rutile-type TiO2 with 1 substitutional Ga on the Ti sublattice and 1 interstitial H per 16-formula-unit cell, lowest-energy config. found, stress = 0, SG P1, ideal rutile axes, a ≤ b; PBEsol on r2SCAN+rVV10 geometries (remark: not checked against measurements; the rutile cell can't hold a distortion that may lower it); site-averaged aa component of the O Born effective charge tensor: -2.93 e; average Z*_bb(O): -2.98 e; ⟨Z*_cc⟩ of O: -3.60 e; site-averaged aa component of the H Born effective charge tensor: 0.71 e; average Z*_bb(H): 0.62 e; ⟨Z*_cc⟩ of H: 0.49 e
anatase TiO2 supercell of 8 formula units with 2 Ti replaced by Mg and 2 O vacancies, minimum-energy configuration among those examined, symmetry P21, at zero applied stress, ideal anatase axes ordered a ≤ b; PBEsol on r2SCAN+rVV10 geometries (remark: not checked against measurements; the anatase cell is probably only metastable; the anatase cell is partly reconstructed); site-averaged aa component of the O Born effective charge tensor: -2.46 e; average Z*_bb(O): -2.49 e; ⟨Z*_cc⟩ of O: -2.68 e